First-principles data

## second transition state in the aqueous cleavage of the B-N bond of B(NH2)2-NHB(NH2)2 (a cluster model of boron nitride) by HF, 3 further explicit waters, etchant at 1 mol/L, associative path; at this point: H transfer
B3LYP-D4/C-PCM results
boron–nitrogen separation along the bond to the leaving group: 1.555 Å
magnitude of the imaginary frequency ν‡: 963 cm-1